Calculations on gaseous HfI(NMe2)⁺ (doublet, cation of: (dimethylamido)iodohafnium) with ωB97X-D3(BJ) yield a ZPE of 2.271 eV.
With ωB97X-D3(BJ), we obtain for gaseous Sc(SH)⁺ (doublet, cation of: (sulfanyl)scandium) a ZPE of 0.223 eV.
Calculations on gaseous Si(OMe)(OEt) (name: ethoxo(methoxo)silicon) with ωB97X-D3(BJ) yield a ZPE of 3.114 eV.
With ωB97X-D3(BJ), we obtain for gaseous Sn(NH2)⁻ (triplet, anion of: amidotin) a ZPE of 0.640 eV.